PBEsol gives Pd2PSb2Br (P21, #4) a density of states within about 0.4 eV of the Fermi level of 0.337 states/eV per atom.
rSCAN gives Si7C6Ge (R3m, #160) (at 4 gigapascals) a density of states within about 0.4 eV of the Fermi level of 0.115 states/eV per atom.
PBE predicts that Co6ZrGe6 (P6/mmm, #191) ([0001]–[1-100] shear strain: +4.5%) has a density of states within about 0.4 eV of the Fermi level of 0.772 states/eV per atom, an energy relative to the unstrained cell of 7.372 meV/atom and a shear stress of 3.917 GPa.
LDA predicts that Sn3Ge5 (Pm) (at 0.5 GPa) has a density of states within about 0.4 eV of the Fermi level of 0.091 states/eV per atom.
MS2 gives MnTe (Cmcm, #63) a density of states within about 0.4 eV of the Fermi level of 0.337 states/eV per atom and a largest spin moment on one atom of 3.862 μB. Experimentally, MnTe (NiAs type, P63/mmc) has an ordered moment of 5 μB (for Mn).
RPBE gives orthorhombic NiTiSi (Pnma, #62) a density of states within about 0.4 eV of the Fermi level of 0.558 states/eV per atom.
r2SCAN gives Os4RuPd (Cmme, #67) (cell parameters taken from PdRuFe4) a density of states within about 0.4 eV of the Fermi level of 1.244 states/eV per atom.
PBE gives GaIn5Sb6 (C2/m, #12) (at 1 gigapascals) (remark: doubtful) a density of states within about 0.4 eV of the Fermi level of 0.543 states/eV per atom.
r2SCAN gives GaAlNAs (Pm, #6) a density of states within about 0.4 eV of the Fermi level of 0.073 states/eV per atom and an energy relative to the Cm order with 67% unlike pairs of -41.65 meV/atom.
PBEsol predicts that RuMo3Si8 (Cmmm) (+2% uniaxial strain along [010], other dimensions held) has a density of states within about 0.4 eV of the Fermi level of 0.368 states/eV per atom, an energy relative to the unstrained cell of 7.607 meV/atom and a uniaxial stress, positive in tension of 8.166 GPa.
r2SCAN+rVV10 predicts that Ti2NbCN2 (Amm2) has a density of states within about 0.4 eV of the Fermi level of 0.367 states/eV per atom.
PBEsol predicts that Ni5Te8 (P-3m1, #164) has a density of states within about 0.4 eV of the Fermi level of 0.597 states/eV per atom.